With r2SCANh, we obtain for Ag₂O₁₁Ta₄ (R3̄c, #167) a low-frequency dielectric constant of 70.0.

Calculations on AlInP₂ (P4̄m2, #115) with HSE yield a maximum directional lattice thermal conductivity κ_lat at T = 300 K (BTE with HSE06 force constants) of 44.06 W/mK.

Calculations on Na3Cd2In9 (Immm) with r2SCAN+rVV10, with independent particles yield an Im(ñ) of the film at 193 nm of 1.65, a film RI at 193 nm of 0.30 and a thickness giving an optical density (OD) of 3 at a wavelength of 193 nm of 73 nm.

With HSE, we obtain for BaCu₂O₁₀PtSr₂Y₂ (Cm, #8) a phonon mean free path at 50% cumulative lattice thermal conductivity at 300 K (BTE, HSE06) of 9.5 nm, a HSE06-BTE ratio of four-phonon to total scattering for heat-conducting modes at T = 300 K of 13.0 % and a fraction of bulk lattice thermal conductivity retained at a grain size of 50 nm at 300 K (HSE06) of 77.4 %.

With r²SCAN, we obtain for ε-FeSi (P2₁3, #198) (remark: the magnetic order is undecided) a highest magnetic moment on any atom of 1.50 μB, a saturation magnetisation μ_0M_s of 0.00 T, an abs((N_↑ − N_↓)/(N_↑ + N_↓)) at EF of 0.00 % and an energy of the lowest non-ferromagnetic order relative to the ferromagnetic state of -1.9 meV per magnetic atom. When FeSi (phase not stated) is measured, the saturation moment per atom is 0.1 μB (5 K, disordered alloy, per Fe atom, magnetisation measurements).

With r²SCAN, we obtain for SrPdAs (P63/mmc) a modulus of elasticity in shear of 31 GPa and a Young's modulus of 82 GPa.

Calculations on the (303̄1) face of CaCu5-type Pt₅Sr with r2SCAN+rVV10 yield a work function Φ of 4.43 eV.

Calculations on Ga₂Mg₂S₃Se₂ (P3̄m1, #164) with G0W0 from r2SCAN (with r2SCAN's spin-orbit coupling added) yield a smallest direct bandgap in single-shot GW (G₀W₀) with spin–orbit effects of 3.01 eV and a calculated difference between the direct and fundamental band gaps (G0W0+SOC) of 0.00 eV.

Calculations on HfNi₁₂Zn₃ (P4/mmm, #123) with r²SCAN (remark: the magnetic order is undecided) yield a net spin moment of 0.28 Bohr magnetons per atom.

With r²SCAN, we obtain for GeS₃Sc₄ (I4/mmm, #139) a volume per atom of 18.5 Å3/atom.

Calculations on the (101) surface of Ca3Ta2O8 (I41/a) with r²SCAN yield a surface energy of 0.96 J m-2.

With Meep, on r2SCAN+U with the gap of HSE06, we obtain for FeMgMnO₆Ta (R3, #146) a wire-grid PER at 365 nm of 1.9 dB and an optical transmission through the wire-grid polarizer (WGP) at 365 nm of 90 %.